Calculated properties

Crystal & Space group & Case & Method & Remark & Result & measured \\
\hline
PdNiCu$_4$ & P4/mmm & - & GGA-PBEsol & - & resistivity–mean free path product in the basal plane 7.000 10⁻¹⁶ Ω m²; polycrystalline Poisson's ratio ν (Hill average) 0.367; polycrystalline longitudinal sound velocity 5.078 km s⁻¹; polycrystalline transverse sound velocity 2.328 km s⁻¹; elastic Debye temperature θ$_D$ 343.8 K & - \\
LaPtN & P4$_2$/mmc & - & MACE-MPA-0 (machine-learned potential) & - & ΔH$_f$ -0.92 eV/atom & - \\
VPtS$_3$Te & P3m1 & - & r2SCAN-L & - & density of states N(E) averaged over approximately E$_F$ ± 0.2 eV 0.459 states/eV per atom; spin polarization near E$_F$ 84.48 %; highest spin magnetic moment among all atomic sites 1.408 Bohr magnetons & - \\
zircon-type LuVO$_4$ & I4$_1$/amd & +2.4% biaxial strain in the (001) plane, other dimensions held & SevenNet-0+D3(BJ) (machine-learned potential) & - & strain energy 13.52 meV/atom; average in-plane normal stress (+ tensile, − compressive) 6.573 GPa & - \\
Ti$_3$Au$_2$ & I4/mmm & - & SevenNet-l3i5 (machine-learned potential) & doubtful: it relaxed to a cell whose proportions differ from the given one's by over 8% & mean atomic volume 17.2 Å³/atom & - \\
RbKLi2Se2 & P4mm & -1.5% biaxial strain in the (110) plane & PBEsol+D3(BJ) & - & mean atomic volume 22.9 Å³/atom & - \\
Sn3SSe5 & R3 & +3.6% shear strain between [1-100] and [11-20] & r2SCAN+rVV10 & - & strain energy 4.392 meV/atom; τ$_{shear}$ 1.515 GPa & - \\
Mg$_2$GeO$_4$ & Imma & - & HSE & - & calculated energy band gap 4.95 eV & Mg2GeO4 (spinel, Fd-3m): optical gap = 5.1 eV (film, spectroscopic ellipsometry) \\
CaAuSb & Amm2 & - & SOGGA11 & - & density of states N(E) averaged over approximately E$_F$ ± 0.4 eV 0.296 states/eV per atom & - \\
PbGe$_3$ & C2/m & - & PET-OMAD-S (machine-learned potential) & - & arithmetic mean of the Voigt and Reuss shear moduli 22.04 GPa; E$_{Hill}$ 57.42 GPa; ω$_{max}$(Γ) of the simulation cell 261.9 cm^-1; polycrystalline Poisson's ratio ν (Hill average) 0.303; polycrystalline longitudinal sound velocity 3.457 km s⁻¹; polycrystalline transverse sound velocity 1.839 km s⁻¹ & - \\
KGaGeBrCl$_5$ & P1 & - & HSE12s & - & calculated smallest direct gap 4.069 eV & - \\
ScTi$_3$N$_4$ & Pm$\bar{3}$m & - & r²SCAN & - & density of states N(E) averaged over approximately E$_F$ ± 0.2 eV 0.401 states/eV per atom & - \\
Zr$_2$NiPb & P2$_1$/m & - & HSE & without LO-TO splitting & top zone-centre optical mode 198 cm^-1 & - \\
NbVGe4 & C2/m & - & BEEF-vdW & - & density of states N(E) averaged over approximately E$_F$ ± 0.2 eV 0.401 states/eV per atom & - \\
WMoRhPt & Pmmm & - & DFT-LDA & - & calculated energy band gap 0.00 eV & - \\
AgInSeTe & I2$_1$2$_1$2$_1$ & - & TPSSh & - & calculated energy band gap 0.76 eV & - \\